Calculated properties

1. YScN2 [R3m], Si substituting for N (site 8 of 8), 1 in 24: DFT-r2SCAN energy of substitution 6.46 eV